Relaxed structures from a DFT study of these cases:
- an O vacancy with added H near the interface of amorphous Al2O3 on SnO(001)
- an O vacancy near the interface of amorphous Al2O3 on SnO(001)

They can include metastable forms and reference structures, such as a clean host or a free molecule. Learned potentials proposed many of the starting structures, and made any amorphous part.

A periodic cell (Al50HO122Sn48, net moment 1 μB), relaxed in HSE06+D3(BJ):
221
Lattice="10.7281 0 0 0 10.7281 0 0 0 28.4067" pbc="T T T"
Sn 10.053 4.8 1.748
Sn 7.231 7.42 1.745
Sn 7.212 2.02 1.764
Sn 1.863 2.113 1.819
Sn 4.644 4.701 1.757
Sn 9.792 10.179 1.78
Sn 1.867 7.55 1.927
Sn 4.362 10.07 1.908
O 8.678 3.416 2.794
O 3.31 6.137 2.829
O 5.75 0.642 2.897
O 0.408 0.828 2.911
O 6.004 6.009 2.933
O 8.689 6.103 2.874
O 5.767 8.692 2.889
O 8.434 0.751 3.046
O 5.999 3.321 3.001
O 3.316 3.436 2.986
O 0.624 3.51 3.029
O 0.648 6.203 3
O 8.46 8.78 2.96
O 0.407 8.886 2.952
O 3.071 0.758 3.059
O 3.08 8.775 3.208
Sn 7.356 4.713 4.034
Sn 4.562 2.058 4.122
Sn 9.885 2.135 4.079
Sn 1.981 4.8 4.102
Sn 4.586 7.359 4.105
Sn 9.881 7.471 4.083
Sn 7.122 10.085 4.088
Sn 1.711 10.2 4.176
Sn 7.265 2.004 6.609
Sn 1.901 2.059 6.616
Sn 4.703 4.698 6.608
Sn 10.066 4.722 6.601
Sn 1.951 7.426 6.612
Sn 7.313 7.374 6.606
Sn 4.513 10.062 6.616
Sn 9.873 10.084 6.616
O 0.481 0.72 7.713
O 5.842 0.651 7.734
O 3.332 3.383 7.721
O 8.7 3.353 7.676
O 8.74 6.041 7.728
O 3.378 6.069 7.701
O 5.89 8.703 7.697
O 0.519 8.768 7.718
O 3.159 0.703 7.774
O 8.523 0.675 7.81
O 6.017 3.335 7.812
O 0.647 3.401 7.823
O 6.061 6.016 7.787
O 0.7 6.082 7.777
O 3.211 8.743 7.841
O 8.572 8.712 7.805
Sn 4.59 2.016 8.895
Sn 9.95 2.034 8.886
Sn 2.027 4.735 8.886
Sn 7.395 4.683 8.884
Sn 4.644 7.378 8.889
Sn 10.003 7.393 8.891
Sn 7.201 10.045 8.898
Sn 1.838 10.095 8.896
Sn 7.286 1.948 11.431
Sn 1.948 1.974 11.37
Sn 10.133 4.586 11.351
Sn 4.815 4.662 11.379
Sn 7.367 7.347 11.414
Sn 2.099 7.378 11.371
Sn 4.575 10.048 11.447
Sn 9.918 10.043 11.416
O 3.401 3.329 12.382
O 8.751 3.274 12.45
O 0.499 0.636 12.512
O 0.822 6.004 12.491
O 3.506 6.038 12.467
O 8.866 5.955 12.484
O 0.597 8.676 12.487
O 5.981 8.696 12.512
O 5.859 0.638 12.615
O 8.528 0.58 12.595
O 3.176 0.672 12.589
O 0.709 3.31 12.6
O 6.075 3.326 12.64
O 6.185 6.002 12.614
O 8.674 8.603 12.679
O 3.288 8.709 12.659
Sn 10.124 7.284 13.488
Sn 2.151 4.638 13.614
Sn 10.005 1.986 13.716
Sn 7.473 4.621 13.71
Sn 4.721 7.344 13.733
Sn 1.899 10.061 13.735
Sn 4.59 2 13.756
Sn 7.225 10.017 13.763
O 10.715 4.74 15.648
Al 10.67 6.7 16.049
O 1.753 6.407 16.372
H 3.279 8.796 16.389
Al 1.491 4.662 16.69
O 0.228 8.324 16.764
O 9.046 6.106 16.903
Al 4.238 10.159 16.905
Al 9.594 4.411 16.984
O 0.543 1.564 17.208
O 2.61 3.493 17.155
O 8.861 0.011 17.264
O 8.644 2.983 17.413
Al 2.302 7.821 17.463
O 5.827 3.931 17.615
Al 9.821 9.264 17.646
O 3.355 0.637 17.799
Al 9.679 1.512 17.789
Al 2.136 1.958 17.765
O 8.23 8.497 17.916
O 5.619 9.401 17.879
O 0.232 4.603 18.109
Al 7.316 10.169 18.105
Al 7.018 2.882 18.277
Al 8.227 6.796 18.306
O 3.891 7.041 18.331
O 6.656 1.165 18.594
O 6.52 6.554 18.666
O 2.421 9.228 18.729
O 1.478 6.954 18.827
Al 5.353 7.889 18.82
Al 5.775 4.941 19.009
O 10.449 9.356 19.302
Al 0.297 5.772 19.447
O 9.435 1.321 19.491
Al 2.86 0.07 19.597
O 2.083 1.789 19.599
Al 3.033 6.139 19.642
O 9.259 6.124 19.585
O 7.064 3.956 19.774
Al 1.253 8.507 19.927
O 7.537 10.041 19.914
O 1.757 4.92 20.246
O 4.456 5.157 20.214
Al 6.283 0.681 20.347
O 4.42 0.431 20.488
Al 9.297 9.916 20.504
O 5.507 8.287 20.58
Al 1.957 3.169 20.719
O 0.313 7.213 20.876
Al 9.854 1.939 21.002
O 2.844 7.249 21.037
O 1.839 9.852 21.02
O 6.088 2.178 21.311
O 8.703 8.361 21.328
Al 9.256 6.585 21.372
O 0.46 2.922 21.549
Al 6.999 8.901 21.48
O 3.474 3.08 21.636
Al 7.13 3.736 21.557
O 9.902 0.31 21.751
Al 4.461 1.641 21.829
O 8.725 3.026 21.809
Al 4.325 7.805 21.846
O 7.72 5.689 21.867
O 6.675 10.579 22.029
Al 4.194 4.735 22.094
Al 1.355 6.302 22.056
O 10.442 5.439 22.307
O 4.851 6.35 22.609
Al 1.984 9.336 22.684
Al 9.991 3.772 22.886
O 5.859 4.192 22.913
O 2.518 5.158 22.855
O 3.742 9.087 22.908
O 6.653 8.125 23.026
Al 6.564 6.222 23.078
O 1.391 7.713 23.221
O 4.229 0.964 23.439
Al 7.236 0.495 23.535
Al 10.365 0.456 23.471
O 1.212 10.468 23.758
O 10.361 2.17 23.864
O 7.152 2.154 24.036
O 8.8 10.558 24.029
O 8.987 4.276 24.289
Al 4.538 9.849 24.286
Al 5.715 3.219 24.587
O 3.857 3.534 24.577
Al 2.535 4.7 24.578
O 6.277 10.273 24.743
O 7.003 6.511 24.768
Al 6.78 8.315 24.839
Al 1.336 7.32 24.922
Al 3.59 1.698 24.992
O 0.943 4.172 25.132
O 4.996 8.292 25.22
Al 8.249 2.869 25.347
O 2.773 6.301 25.385
O 10.555 6.592 25.424
Al 0.352 2.419 25.501
O 3.466 10.496 25.541
O 1.953 1.7 25.607
Al 9.959 4.901 25.644
Al 1.545 10.601 25.738
O 5.155 1.898 25.781
O 6.832 3.905 25.806
O 1.314 8.79 25.784
Al 8.948 10.469 25.814
O 10.547 0.448 25.88
O 8.342 8.731 25.945
Al 6.18 0.618 26.339
O 7.881 1.055 26.33
Al 6.934 5.586 26.271
Al 4.193 7.093 26.272
O 9.718 3.191 26.381
Al 9.475 7.428 26.624
O 8.636 5.853 26.786
O 5.435 6.114 26.936
Al 3.752 9.888 27.303
O 3.304 8.137 27.405
O 5.385 10.401 27.509
Al 1.472 8.596 27.586
O 2.02 10.313 27.625
O 10.56 8.026 27.838

A periodic cell (Al50HO122Sn48, charge -1), relaxed in HSE06+D3(BJ):
221
Lattice="10.7281 0 0 0 10.7281 0 0 0 28.4067" pbc="T T T"
Sn 7.213 2.014 1.784
Sn 1.859 2.12 1.834
Sn 4.653 4.747 1.774
Sn 10.054 4.759 1.763
Sn 7.234 7.413 1.762
Sn 9.786 10.146 1.8
Sn 1.869 7.561 1.928
Sn 4.36 10.121 1.912
O 8.683 3.371 2.819
O 3.321 6.187 2.85
O 5.743 0.678 2.932
O 0.405 0.799 2.902
O 8.697 6.059 2.874
O 5.765 8.728 2.86
O 8.43 0.707 3.048
O 6.002 3.357 2.986
O 3.318 3.481 2.969
O 6.012 6.045 2.976
O 0.659 6.175 2.974
O 8.459 8.736 2.99
O 0.403 8.854 2.971
O 3.068 0.803 3.087
O 0.625 3.482 3.059
O 3.079 8.825 3.184
Sn 4.558 2.103 4.14
Sn 9.888 2.098 4.102
Sn 7.36 4.709 4.058
Sn 1.982 4.809 4.114
Sn 4.59 7.41 4.118
Sn 9.887 7.433 4.099
Sn 7.115 10.073 4.108
Sn 1.711 10.205 4.192
Sn 7.269 1.984 6.644
Sn 1.908 2.055 6.65
Sn 10.07 4.653 6.622
Sn 4.713 4.769 6.633
Sn 1.959 7.434 6.636
Sn 7.315 7.364 6.634
Sn 9.876 10.019 6.656
Sn 4.518 10.137 6.652
O 0.488 0.657 7.721
O 8.711 3.273 7.701
O 3.336 3.449 7.682
O 0.707 6.026 7.75
O 8.745 5.967 7.725
O 3.391 6.143 7.746
O 5.9 8.757 7.656
O 8.52 0.6 7.82
O 5.839 0.706 7.814
O 6.028 3.393 7.772
O 8.581 8.638 7.846
O 0.523 8.706 7.759
O 3.216 8.815 7.811
O 3.163 0.773 7.852
O 0.647 3.341 7.856
O 6.07 6.072 7.854
Sn 9.957 1.969 8.923
Sn 4.592 2.101 8.933
Sn 2.027 4.739 8.908
Sn 7.403 4.67 8.917
Sn 10.009 7.321 8.918
Sn 4.656 7.45 8.923
Sn 7.201 10.023 8.945
Sn 1.844 10.091 8.943
Sn 10.17 4.416 11.417
Sn 4.82 4.742 11.411
Sn 2.154 7.365 11.436
Sn 2.063 1.963 11.525
Sn 7.336 7.333 11.483
Sn 9.929 9.954 11.479
Sn 7.228 1.915 11.586
Sn 4.616 10.224 11.671
O 3.278 3.569 12.171
O 8.802 3.085 12.506
O 6.196 3.543 12.467
O 8.891 5.789 12.488
O 0.865 5.87 12.484
O 0.621 8.53 12.504
O 6.007 8.798 12.543
O 0.504 0.476 12.608
O 3.56 6.17 12.618
O 8.543 0.426 12.67
O 0.722 3.162 12.713
O 8.703 8.459 12.699
O 3.296 8.838 12.671
O 6.237 6.168 12.847
O 5.907 0.688 13.038
O 3.174 0.791 12.983
Sn 10.149 7.133 13.468
Sn 2.232 4.592 13.635
Sn 7.462 4.598 13.745
Sn 10.019 1.855 13.79
Sn 4.763 7.447 13.843
Sn 7.302 9.934 13.894
Sn 1.861 9.993 13.851
Sn 4.57 1.593 14.485
O 10.717 4.711 15.631
Al 10.669 6.685 16.024
O 1.749 6.403 16.359
H 3.269 8.815 16.386
Al 1.504 4.65 16.639
O 0.203 8.315 16.73
Al 4.262 10.274 16.698
O 9.042 6.09 16.882
Al 9.598 4.398 16.96
O 8.839 0.015 17.23
O 0.525 1.558 17.218
O 2.607 3.48 17.153
O 8.639 2.983 17.424
Al 2.306 7.841 17.43
O 5.809 3.951 17.581
Al 9.797 9.26 17.597
O 3.336 0.623 17.766
Al 9.656 1.501 17.775
Al 2.124 1.948 17.755
O 5.6 9.434 17.787
O 8.209 8.497 17.868
Al 7.283 10.171 18.039
O 0.232 4.59 18.09
Al 6.997 2.904 18.245
Al 8.215 6.8 18.266
O 3.884 7.048 18.3
O 6.643 1.188 18.552
O 6.503 6.579 18.625
Al 5.337 7.933 18.745
O 2.387 9.225 18.712
O 1.469 6.961 18.799
Al 5.755 4.97 18.969
O 10.421 9.364 19.255
Al 0.289 5.775 19.405
Al 2.865 0.058 19.535
O 9.415 1.26 19.486
O 2.081 1.786 19.584
O 9.251 6.138 19.551
Al 3.018 6.158 19.607
O 7.045 3.983 19.739
Al 1.215 8.525 19.888
O 7.5 10.047 19.856
O 1.745 4.935 20.231
O 4.439 5.165 20.181
Al 6.266 0.692 20.294
Al 9.274 9.977 20.433
O 4.413 0.433 20.453
O 5.492 8.306 20.527
Al 1.95 3.177 20.682
O 0.301 7.23 20.849
Al 9.845 1.94 20.976
O 2.837 7.246 21.017
O 1.816 9.855 20.992
O 6.075 2.189 21.267
Al 9.255 6.616 21.329
O 8.694 8.391 21.274
Al 6.991 8.917 21.421
O 0.447 2.933 21.508
Al 7.117 3.748 21.515
O 3.463 3.09 21.608
O 9.892 0.319 21.73
Al 4.449 1.648 21.786
O 8.714 3.037 21.767
O 7.721 5.707 21.832
Al 4.321 7.817 21.798
Al 1.355 6.308 22.013
O 6.68 10.596 21.985
Al 4.185 4.75 22.05
O 10.437 5.452 22.275
O 4.853 6.364 22.567
Al 1.975 9.337 22.646
Al 9.983 3.788 22.841
O 2.517 5.168 22.829
O 5.851 4.2 22.875
O 3.736 9.095 22.87
Al 6.564 6.246 23.034
O 6.649 8.145 22.98
O 1.386 7.716 23.192
Al 10.364 0.461 23.44
O 4.225 0.973 23.402
Al 7.238 0.502 23.492
O 1.21 10.47 23.732
O 10.361 2.179 23.828
O 7.152 2.16 23.998
O 8.799 10.568 24.002
Al 4.533 9.859 24.245
O 8.986 4.284 24.252
Al 5.711 3.228 24.544
O 3.854 3.541 24.55
Al 2.535 4.71 24.547
O 7.006 6.528 24.725
O 6.275 10.283 24.702
Al 6.777 8.33 24.794
Al 1.335 7.327 24.889
Al 3.588 1.706 24.955
O 0.945 4.181 25.107
O 4.994 8.302 25.181
Al 8.246 2.878 25.307
O 2.772 6.31 25.358
O 10.553 6.6 25.39
Al 0.351 2.427 25.465
O 3.466 10.505 25.506
O 1.951 1.707 25.571
Al 9.958 4.909 25.607
O 5.156 1.905 25.742
Al 1.544 10.606 25.703
O 6.83 3.916 25.762
O 1.317 8.795 25.756
Al 8.946 10.478 25.784
O 10.546 0.455 25.851
O 8.341 8.741 25.912
Al 6.934 5.597 26.226
Al 4.192 7.106 26.238
Al 6.178 0.624 26.299
O 7.878 1.064 26.297
O 9.713 3.197 26.343
Al 9.474 7.435 26.59
O 8.634 5.86 26.746
O 5.435 6.124 26.891
Al 3.752 9.901 27.272
O 3.309 8.148 27.378
O 5.387 10.405 27.469
Al 1.474 8.603 27.561
O 2.021 10.321 27.591
O 10.564 8.025 27.803

A periodic cell (Al50HO123Sn48, charge -1), relaxed in r2SCAN+rVV10:
222
Lattice="10.7281 0 0 0 10.7281 0 0 0 28.4067" pbc="T T T"
Sn 9.931 4.768 1.582
Sn 7.051 7.45 1.597
Sn 9.684 10.129 1.603
Sn 1.759 1.986 1.711
Sn 7.071 2.004 1.66
Sn 4.504 4.606 1.667
Sn 1.785 7.38 1.824
Sn 4.269 9.966 1.886
O 8.557 3.448 2.679
O 8.541 6.137 2.664
O 5.646 0.616 2.808
O 0.295 0.723 2.837
O 3.18 5.957 2.822
O 5.857 5.982 2.793
O 0.301 8.788 2.757
O 8.355 8.821 2.841
O 3.184 3.279 2.905
O 0.5 3.402 2.877
O 0.506 6.095 2.933
O 2.957 0.606 3.008
O 8.3 0.796 2.953
O 5.869 3.294 2.951
O 5.647 8.672 2.956
O 2.961 8.613 3.15
Sn 7.244 4.725 3.893
Sn 9.74 7.44 3.919
Sn 9.762 2.097 3.953
Sn 1.828 4.657 4.019
Sn 7.043 10.09 4.016
Sn 4.445 1.972 4.053
Sn 4.463 7.25 4.066
Sn 1.556 10.065 4.067
Sn 1.764 1.922 6.511
Sn 7.12 1.946 6.506
Sn 4.546 4.574 6.511
Sn 9.909 4.648 6.49
Sn 1.785 7.288 6.51
Sn 7.148 7.318 6.501
Sn 4.361 9.941 6.519
Sn 9.72 10.007 6.506
O 0.342 0.606 7.638
O 5.704 0.567 7.606
O 3.185 3.227 7.645
O 8.555 3.313 7.606
O 3.206 5.911 7.621
O 8.567 5.999 7.621
O 0.354 8.652 7.602
O 3.021 0.545 7.7
O 8.379 0.633 7.72
O 0.5 3.287 7.694
O 5.893 5.932 7.671
O 0.529 5.97 7.719
O 5.723 8.618 7.653
O 8.41 8.671 7.722
O 5.869 3.249 7.756
O 3.045 8.588 7.75
Sn 4.449 1.889 8.815
Sn 9.808 1.955 8.793
Sn 1.864 4.598 8.801
Sn 7.237 4.624 8.797
Sn 4.474 7.25 8.807
Sn 9.833 7.314 8.801
Sn 1.677 9.957 8.808
Sn 7.044 9.987 8.812
Sn 9.956 4.487 11.248
Sn 1.79 1.801 11.273
Sn 7.124 1.853 11.347
Sn 4.644 4.511 11.288
Sn 1.911 7.226 11.293
Sn 7.14 7.251 11.315
Sn 9.722 9.955 11.301
Sn 4.368 9.877 11.388
O 3.262 3.13 12.32
O 0.319 0.53 12.387
O 8.597 3.204 12.396
O 3.299 5.847 12.371
O 0.614 5.879 12.432
O 8.65 5.891 12.352
O 0.375 8.558 12.358
O 2.999 0.48 12.541
O 5.69 0.51 12.473
O 8.357 0.503 12.529
O 0.555 3.184 12.462
O 5.983 5.861 12.483
O 5.76 8.563 12.49
O 5.913 3.192 12.595
O 3.064 8.517 12.641
O 8.449 8.542 12.597
Sn 9.901 7.193 13.376
Sn 1.974 4.467 13.524
Sn 9.854 1.886 13.638
Sn 7.294 4.537 13.64
Sn 4.439 1.859 13.67
Sn 4.507 7.162 13.705
Sn 1.668 9.909 13.68
Sn 7.05 9.919 13.677
O 10.521 4.566 15.603
Al 10.45 6.528 15.891
O 1.553 6.253 16.061
O 3.137 8.776 16.384
Al 1.394 4.533 16.557
O 0.149 8.196 16.656
O 8.959 6.056 16.877
O 2.62 3.459 16.976
Al 1.931 7.712 16.972
Al 9.549 4.382 17.076
O 8.929 0.031 17.29
O 0.606 1.585 17.263
O 8.667 2.952 17.538
O 5.858 4.024 17.65
Al 3.913 9.781 17.551
Al 9.923 9.283 17.652
O 3.464 0.708 17.82
Al 9.741 1.508 17.847
Al 2.235 1.978 17.769
O 8.349 8.537 17.948
O 0.289 4.702 18.041
O 5.691 9.384 17.977
Al 7.376 10.197 18.183
Al 8.387 6.846 18.347
Al 7.003 2.955 18.362
O 4.405 6.655 18.476
O 6.746 1.214 18.693
O 1.748 7.091 18.653
O 6.796 6.627 18.904
Al 5.777 5.131 19.002
Al 5.557 7.885 18.989
O 3.061 9.329 19.046
O 0.013 9.382 19.231
Al 0.553 5.883 19.404
O 9.494 6.202 19.544
O 9.627 1.226 19.562
O 2.234 1.908 19.631
Al 3.277 6.131 19.707
Al 3.04 0.256 19.805
O 7.131 4.056 19.786
Al 1.689 8.505 19.989
O 7.72 10.105 19.974
O 1.975 4.918 20.051
O 4.642 5.142 20.436
Al 6.46 0.76 20.468
Al 9.569 10.021 20.452
O 4.597 0.556 20.635
O 5.738 8.383 20.718
Al 2.123 3.277 20.767
O 0.622 7.198 20.833
O 3.087 7.438 20.927
Al 9.999 1.989 21.041
O 1.948 10.014 21.077
Al 9.359 6.63 21.306
O 8.952 8.426 21.306
O 6.257 2.281 21.42
O 0.594 3.005 21.57
Al 7.245 3.87 21.564
Al 7.253 8.989 21.569
O 10.068 0.37 21.817
O 3.586 3.137 21.762
O 8.835 3.078 21.818
O 7.82 5.785 21.883
Al 4.476 7.915 21.903
Al 4.635 1.766 21.958
O 6.885 10.674 22.12
Al 4.362 4.828 22.208
O 10.462 5.464 22.193
Al 1.297 6.406 22.35
O 4.997 6.491 22.748
Al 2.131 9.534 22.75
O 2.663 5.274 22.78
Al 10.086 3.829 22.892
O 6.03 4.312 23.016
O 3.888 9.209 22.966
O 6.954 8.221 23.142
Al 6.731 6.327 23.187
O 1.429 7.987 23.23
Al 10.496 0.566 23.528
Al 7.383 0.626 23.638
O 4.383 1.066 23.553
O 10.507 2.282 23.938
O 1.369 10.65 23.851
H 0.943 5.96 24.043
O 8.949 10.688 24.142
O 7.305 2.291 24.155
O 9.19 4.416 24.347
Al 4.681 9.944 24.375
O 3.98 3.699 24.605
Al 2.619 4.891 24.558
Al 5.856 3.386 24.694
O 6.409 10.411 24.842
O 7.149 6.595 24.912
Al 1.276 7.338 24.925
Al 6.955 8.414 24.953
Al 3.72 1.861 25.062
O 1.194 4.146 25.306
O 5.157 8.387 25.297
O 2.853 6.465 25.393
Al 8.386 3.029 25.459
Al 0.5 2.439 25.621
Al 10.327 4.918 25.609
O 3.58 10.537 25.62
O 2.115 1.759 25.72
O 1.295 8.851 25.813
Al 1.673 10.67 25.787
O 5.274 2.052 25.878
O 6.991 4.063 25.924
O 10.563 6.644 25.875
Al 9.08 10.602 25.936
O 10.684 0.594 26.004
O 8.446 8.888 26.081
Al 4.235 7.2 26.286
Al 6.295 0.754 26.436
O 8.007 1.193 26.45
O 9.872 3.334 26.463
Al 6.948 5.745 26.469
Al 9.432 7.555 26.944
O 5.354 6.123 26.995
O 8.345 6.268 27.374
O 3.358 8.236 27.436
Al 3.843 9.977 27.377
Al 1.522 8.684 27.588
O 5.47 10.541 27.606
O 2.09 10.388 27.674
O 10.582 8.297 28.052

A periodic cell (Al50HO123Sn48, charge +1), relaxed in r2SCAN+rVV10:
222
Lattice="10.7281 0 0 0 10.7281 0 0 0 28.4067" pbc="T T T"
Sn 1.738 2.028 1.729
Sn 7.076 1.96 1.695
Sn 4.514 4.615 1.688
Sn 9.931 4.717 1.665
Sn 7.145 7.362 1.665
Sn 9.691 10.113 1.678
Sn 1.817 7.434 1.85
Sn 4.29 9.997 1.894
O 8.528 3.353 2.723
O 0.295 0.733 2.84
O 5.902 5.948 2.824
O 3.215 6.024 2.817
O 8.585 6.041 2.801
O 5.707 8.626 2.838
O 0.345 8.791 2.814
O 5.652 0.585 2.864
O 8.322 0.69 2.949
O 3.165 3.334 2.907
O 5.843 3.264 2.935
O 0.471 3.416 2.943
O 0.55 6.105 2.898
O 8.399 8.727 2.877
O 2.96 0.658 2.973
O 3.029 8.685 3.14
Sn 9.758 2.055 4.005
Sn 1.845 4.694 4.042
Sn 7.233 4.653 3.962
Sn 9.803 7.401 3.992
Sn 7.052 10.019 4.034
Sn 4.426 1.987 4.07
Sn 4.514 7.267 4.058
Sn 1.596 10.101 4.091
Sn 1.758 1.924 6.528
Sn 7.117 1.905 6.521
Sn 4.546 4.568 6.525
Sn 9.91 4.615 6.512
Sn 1.808 7.29 6.523
Sn 7.172 7.274 6.519
Sn 4.374 9.932 6.529
Sn 9.734 9.975 6.524
O 5.707 0.539 7.634
O 0.345 0.593 7.64
O 3.177 3.236 7.65
O 8.542 3.26 7.606
O 3.217 5.92 7.633
O 8.581 5.946 7.649
O 0.38 8.637 7.617
O 5.75 8.587 7.633
O 3.021 0.554 7.694
O 8.383 0.581 7.721
O 5.858 3.223 7.74
O 0.487 3.275 7.72
O 5.904 5.905 7.684
O 0.542 5.957 7.698
O 8.434 8.623 7.727
O 3.073 8.598 7.759
Sn 4.443 1.879 8.821
Sn 9.802 1.922 8.803
Sn 1.866 4.596 8.811
Sn 7.235 4.581 8.807
Sn 4.493 7.243 8.814
Sn 9.855 7.283 8.812
Sn 7.056 9.945 8.82
Sn 1.692 9.954 8.816
Sn 9.944 4.452 11.246
Sn 1.786 1.783 11.266
Sn 7.117 1.823 11.341
Sn 4.632 4.487 11.294
Sn 1.911 7.197 11.291
Sn 7.133 7.217 11.302
Sn 9.724 9.927 11.283
Sn 4.376 9.855 11.374
O 3.245 3.115 12.339
O 0.323 0.5 12.379
O 8.585 3.168 12.398
O 0.607 5.849 12.439
O 3.283 5.816 12.4
O 8.639 5.853 12.355
O 0.378 8.528 12.352
O 3.002 0.463 12.527
O 5.694 0.481 12.481
O 8.363 0.47 12.519
O 0.544 3.156 12.467
O 5.97 5.839 12.488
O 5.769 8.537 12.478
O 5.899 3.164 12.59
O 3.073 8.498 12.621
O 8.451 8.511 12.576
Sn 9.891 7.168 13.352
Sn 1.96 4.436 13.513
Sn 9.842 1.844 13.624
Sn 7.284 4.505 13.634
Sn 4.437 1.826 13.663
Sn 4.514 7.145 13.694
Sn 1.669 9.888 13.65
Sn 7.056 9.885 13.663
O 10.48 4.567 15.605
Al 10.408 6.527 15.864
O 1.516 6.257 16.04
O 3.12 8.789 16.394
Al 1.392 4.522 16.473
O 0.125 8.198 16.653
O 8.968 6.063 16.945
Al 1.901 7.718 16.916
O 2.622 3.509 17.036
Al 9.546 4.384 17.086
O 8.905 0.056 17.293
O 0.593 1.616 17.287
Al 3.897 9.784 17.549
O 8.66 2.976 17.606
Al 9.891 9.3 17.607
O 5.886 4.07 17.701
Al 2.22 2.012 17.774
O 3.417 0.704 17.87
Al 9.728 1.527 17.855
O 0.302 4.691 18.039
O 8.335 8.543 17.959
O 5.682 9.415 17.972
Al 7.36 10.22 18.155
Al 7.003 2.982 18.409
Al 8.403 6.858 18.407
O 4.437 6.701 18.479
O 1.759 7.103 18.632
O 6.719 1.239 18.709
Al 5.776 5.163 19.043
O 6.821 6.646 19.011
Al 5.591 7.92 18.975
O 3.071 9.317 19.069
O 0 9.444 19.185
Al 0.532 5.896 19.328
O 9.614 1.237 19.583
O 2.225 1.95 19.645
Al 3.262 6.182 19.648
O 9.503 6.22 19.637
Al 3.017 0.278 19.77
O 7.097 4.076 19.89
Al 1.597 8.608 19.89
O 7.696 10.108 19.95
O 1.923 5.033 20.174
Al 6.403 0.714 20.442
O 4.575 5.149 20.412
Al 9.563 10.126 20.419
O 4.55 0.533 20.64
O 5.719 8.421 20.708
Al 2.138 3.32 20.758
O 0.603 7.332 20.781
Al 10.022 2.035 21.046
O 3.034 7.364 21.012
O 1.905 10.016 21.062
O 8.992 8.529 21.325
O 6.197 2.207 21.424
Al 9.622 6.822 21.371
Al 7.266 9.025 21.54
O 0.624 3.053 21.572
Al 7.202 3.639 21.601
O 10.081 0.427 21.821
O 3.586 3.159 21.776
O 8.894 3.171 21.811
Al 4.471 7.963 21.893
Al 4.57 1.733 21.957
Al 1.587 6.457 22.05
O 6.887 10.683 22.097
Al 4.37 4.841 22.187
O 10.7 5.593 22.314
O 8.148 5.975 22.262
O 4.999 6.512 22.695
Al 2.108 9.513 22.728
Al 10.25 3.89 22.887
O 6.087 4.356 22.94
O 2.693 5.298 22.874
H 8.59 5.482 23.044
O 3.868 9.237 22.961
O 6.891 8.288 23.114
Al 6.675 6.452 23.21
O 1.528 7.868 23.214
Al 10.518 0.586 23.536
Al 7.398 0.604 23.615
O 4.381 1.07 23.562
O 1.383 10.643 23.834
O 10.499 2.314 23.908
O 7.305 2.293 24.051
O 8.966 10.689 24.124
O 9.146 4.494 24.209
Al 4.661 9.982 24.379
O 4.037 3.693 24.603
Al 2.686 4.846 24.605
Al 5.876 3.367 24.652
O 6.42 10.418 24.83
O 7.141 6.674 24.885
Al 1.463 7.478 24.928
Al 6.937 8.494 24.942
Al 3.754 1.836 25.102
O 1.075 4.321 25.11
O 5.136 8.414 25.26
Al 8.392 2.973 25.385
O 2.896 6.451 25.398
O 10.669 6.762 25.419
Al 0.506 2.566 25.551
Al 10.088 5.073 25.638
O 2.114 1.873 25.695
O 3.62 10.645 25.66
Al 1.706 0.024 25.837
O 7.021 4.055 25.83
O 1.445 8.937 25.812
O 5.327 2.064 25.868
Al 9.118 10.623 25.918
O 10.709 0.631 25.96
O 8.476 8.893 26.036
Al 4.318 7.217 26.313
Al 6.334 0.768 26.439
O 8.037 1.235 26.366
O 9.848 3.375 26.357
Al 7.067 5.719 26.371
Al 9.6 7.569 26.666
O 8.788 5.982 26.82
O 5.527 6.195 26.982
O 3.433 8.257 27.438
Al 3.898 10.015 27.451
Al 1.611 8.696 27.618
O 5.557 10.507 27.58
O 2.131 10.424 27.695
O 10.685 8.162 27.87
